Computed values

Compound & Symmetry & System & Theory & Remark & Result \\
\hline
LiScPtSn & F-43m, No. 216 & - & r2SCAN & - & formation energy -1.02 eV/atom \\
CuTiP$_{2}$ & P4/nmm, No. 129 & - & PBEsol & - & elastic constant C44 70.83 GPa; Poisson's ratio (Hill average) 0.287; longitudinal speed of sound in a polycrystal 6.700 km/s; transverse speed of sound in a polycrystal 3.664 km/s; elastic Debye temperature 515.2 K \\
ZnP2 & Pna21 & - & PET-OMat-S+D3(BJ) (machine-learned potential) & without LO-TO splitting & highest zone-center phonon 474 cm-1 \\
AgSn2P3 & Cc & - & PET-OMat-S (machine-learned potential) & - & bulk modulus 56 GPa \\
AsSeCl & P3m1, No. 156 & -1.5% equibiaxial strain in (0001) & rVV10 & - & volume 24.2 Å³/atom \\
ZrTiSe2Te2 & P3m1 & - & HSE06+D3(BJ) & without LO-TO splitting & highest zone-center phonon 308 cm-1 \\
defect stannite ZnIn$_{2}$Se$_{4}$ & I-42m, No. 121 & - & PBEsol & - & formation energy -0.56 eV/atom \\
Rb$_{4}$SSe & R-3m, No. 166 & - & EV93 & - & calculated band gap 2.51 eV \\
Y$_{2}$PdSn & Amm2, No. 38 & - & HSE06 & - & calculated band gap 0.00 eV \\
PtZrSe3Te & P3m1 & - & rev-vdW-DF2 & - & volume 24.7 Å³/atom \\
Zn$_{2}$SnGeN$_{4}$ & Pc, No. 7 & - & PBEsol & - & volume 12.3 Å³/atom \\
Mg$_{3}$AlGaO$_{6}$ & R3m, No. 160 & - & PBEsol & without LO-TO splitting & highest zone-center phonon 695 cm-1 \\
Y3Cd2Ag & P4/mmm & - & r2SCAN & - & resistivity at 300 K 36.2 μΩ cm \\
Ca$_{2}$SiSe$_{4}$ & Ama2, No. 40 & - & PBEsol & - & volume 25.1 Å³/atom \\
ScGaAl$_{2}$N$_{4}$ & P-42m, No. 111 & +1.5% equibiaxial strain in (001) & PBEsol & - & volume 11.7 Å³/atom \\
Sn$_{2}$STe & R-3m, No. 166 & constrained to the Pb$_{2}$STe lattice & PET-OMAD-S (machine-learned potential) & - & lowest optical phonon at the zone centre (negative if imaginary) -71.27 cm⁻¹ \\
InGa$_{4}$P$_{3}$Sb$_{2}$ & R3m, No. 160 & +3% equibiaxial strain in (0001) & PET-OMAD-S+D3(BJ) (machine-learned potential) & - & volume 24.6 Å³/atom \\
TiFeNiAl & F-43m, No. 216 & +3% equibiaxial strain in (001) & LDA & - & density of states within about 0.2 eV of the Fermi level 0.717 states/eV per atom; mean Fermi velocity 2.976 10⁵ m/s; largest spin moment on one atom 0.000 μB; energy relative to the unstrained cell 13.71 meV/atom; mean in-plane stress, positive in tension 7.229 GPa \\
V$_{3}$Ir$_{5}$ & Amm2, No. 38 & - & PBEsol & - & lowest optical phonon at the zone centre (negative if imaginary) 98.08 cm⁻¹ \\
OsPdBi & F-43m & - & PET-OMat-S (machine-learned potential) & - & longitudinal speed of sound in a polycrystal 3.581 km/s; transverse speed of sound in a polycrystal 1.528 km/s; elastic Debye temperature 187.2 K \\
Ru$_{3}$Rh & P6$_{3}$/mmc, No. 194 & - & r2SCAN & - & resistivity at 300 K 9.0 μΩ cm \\
trigonal Bi1 La1 O6 Zr1 & P312, No. 149 & - & HSE06 & - & lattice constant a 5.520 Å; lattice constant c 5.156 Å; density 6.531 g/cm³; mean distance to the nearest neighbour 2.133 Å \\
MnGaSi & I4/mmm, No. 139 & - & BLYP & - & formation energy -0.02 eV/atom \\
HfZrMoRh & P4mm & at 6 GPa & PBEsol & - & density of states within about 0.2 eV of the Fermi level 0.810 states/eV per atom; mean Fermi velocity 3.402 10⁵ m/s \\
Al4TeSeS2Br4 & P1 & - & r2SCAN+D4 & doubtful & electron effective mass 0.48 m_e \\
Hf2PdN & R3m & - & PBEsol & - & formation energy -1.17 eV/atom \\
LuTaN$_{2}$ & P6$_{3}$/mmc, No. 194 & - & rev-vdW-DF2 & doubtful: it includes the strain energy of another functional's geometry & formation energy -1.82 eV/atom \\
Co3NiTe4O4 & I4mm & - & HSE12s & doubtful: the cell isn't fully relaxed & density of states within about 0.4 eV of the Fermi level 0.146 states/eV per atom; spin polarisation near the Fermi level 20.83 %; largest spin moment on one atom 2.642 μB; energy of mixing from NiTeO and CoTeO in the P4/nmm structure -35.56 meV/atom \\
Zr$_{2}$PdAu$_{3}$Al$_{2}$ & P3m1, No. 156 & - & MACE-MPA-0 (machine-learned potential) & - & shear modulus (Hill average) 55.24 GPa; Young's modulus (Hill average) 145.6 GPa; elastic constant C11 202.6 GPa; elastic constant C12 111.6 GPa; elastic constant C13 77.49 GPa; elastic constant C33 262.2 GPa \\
Hf$_{4}$Zr$_{2}$TiCrN$_{4}$ & Imm2, No. 44 & - & PBEsol & doubtful: the cell and its end members may not have kept one structure & energy of mixing from Hf2ZrTiN2 and Hf2ZrCrN2 in the Amm2 structure 9.108 meV/atom \\
Pb$_{2}$ZrNbO$_{6}$ & R3m, No. 160 & - & SevenNet-l3i5 (machine-learned potential) & without LO-TO splitting & highest zone-center phonon 699 cm-1 \\
CaBiS$_{2}$Cl & C2/m, No. 12 & - & r2SCAN & - & electron effective mass 0.41 m_e \\